| compound | case | method | remark | E_t − E_v (+1/0), GaAs [eV] |
|---|---|---|---|---|
| interstitial hydrogen near the interface of a HfO2 layer on Ga-terminated GaAs(001) | 2.5 Å into the GaAs from interface 2, the lower cation-terminated (001) face of GaAs against HfO2, bonded to 1 As at charge +1, bonded to 1 Ga at charge -1 | r2SCAN | one site in one model; one charge is only metastable; the same calculation in HSE06 missed its lab check | 0.88 |
| an As vacancy near the interface of Al2O3 on As-terminated GaAs(001) | 3.6 Å into the GaAs from interface 1, the upper As-terminated (001) face of GaAs against Al2O3, at a site bonded to 4 Ga | HISS | one site in one model; a metastable level in HSE06; includes a wider rearrangement of the stack; the defect moves or rebonds away from this site; the same calculation in HSE06 missed its lab check | 0.94 |